First-principles data

r²SCAN+rVV10 run on shorted thin-film capacitor of wurtzite-structured AlN(0001) with Ti-terminated TiN(111) as top and bottom electrodes, 8 cation planes thick, rock-salt TiN strained to fit the film, abrupt single-domain model, with 1 N added for each outermost cation at its top interface, polarized away from the top interface, at the interface that the polarization points toward (remark: not checked against measurements; an electrode reconstructed; the film reconstructed here) finished: areal density of Al(film)–Ti(electrode) contacts = 36.0 per nm², shortest Al(film)–Ti(electrode) distance = 2.86 Å, mean interfacial bond length between film Al and electrode Ti = 2.87 Å